| compound | space group | system | functional | remark | result |
|---|---|---|---|---|---|
| ZrTiSr2O6 | P4/mmm, tetragonal | same cell size and shape as Sr2HfZrO6 | DFT (PBE) | doubtful | harmonic average of the effective mass of holes over crystal directions 1.528 mₑ |
| IrPtNi6Si8 | Pm | - | DFT (PBEsol) | - | average nearest-neighbor distance at the 10-coordinate Ir site 2.541 Å |
| GaSc2YN4 | P4/mmm, tetragonal | - | DFT (PBE) | - | computed E_g (direct) 0.306 eV |
| Li2K2AsBr | R3m, rhombohedral | at 2 GPa | PBE+D4 | - | atomic volume 29.6 Å³/atom |
| spinel zinc indate | Fd-3m, cubic | - | HSE06@PBE | - | computed E_g (direct) 2.649 eV |
| Ir2Co2Mg2O9 | P-3c1, trigonal | - | DFT (r2SCAN) | - | maximum spin magnetic moment on a single atom 0.900 μB |
| Cd2Si2As3Cl3 | Cm | - | rev-vdW-DF2 | - | D_calc 4.548 g/cm3; mean NN distance 2.536 Å; unit cell dimension a 18.87 Å; unit-cell parameter b 3.645 Å; unit-cell edge length c 6.574 Å; lattice parameter β (conventional cell) 98.67 degrees |
| IrSrBa2O6 | Fm-3m, cubic | [001] axis strained uniaxially by -3% | DFT (PBE) | not the ground state | magnetic moment per atom 0.23 μB per atom |
| Zn5Se2Te3 | R3m, rhombohedral | - | PET-MAD-S 1.6 (machine-learned potential) | without LO-TO splitting | highest Γ-point phonon frequency 226 cm⁻¹ |
| ZrTi2Cr2N5 | R3m | - | DFT (PBE) | - | magnetic moment per atom 0.43 μB per atom |
| Rb3CsCl2Br2 | I4/mmm, tetragonal | - | SevenNet-0 (machine-learned potential) | - | atomic volume 42.0 Å³/atom |
| NbSeTe | P-6m2, hexagonal | - | PBE+D3(BJ) | - | atomic volume 23.2 Å³/atom |
| Hf2SiGe | Pmmm | on the lattice of Ti2SiGe | DFT (r2SCAN) | - | computed energy band gap 0.00 eV |
| Na5Cl4Br | R-3m, rhombohedral | biaxially strained by -1.5% in the (0001) plane | DFT (PBEsol) | - | unit cell dimension a 3.941 Å; unit-cell edge length c 49.68 Å; D_calc 2.510 g/cm3; mean NN distance 2.804 Å; minimum distance from Na to its nearest neighbors 2.793 Å; longest Na–X distance (X = first-shell neighbor) 2.900 Å |
| SnGeO4 | Pnc2, orthorhombic | biaxially strained by -1.5% in the (001) plane | rev-vdW-DF2 | doubtful | harmonic average of the effective mass of holes over crystal directions 0.740 mₑ |
| Cr3V4NaO12 | P1, triclinic | - | DFT (r2SCAN) | - | magnetic moment per atom 0.75 μB per atom |